Calculated properties

tetragonal Pb0.667Ca0.333TiO3 with a 180° domain wall parallel to (100), one random 180-site configuration; HSE06 on r2SCAN+rVV10 geometries (remark: not checked against measurements; the walls aren't all flat; may not be converged with the cell's length); mean ΔE_DW,mig (flat wall, single step): 176 mJ/m²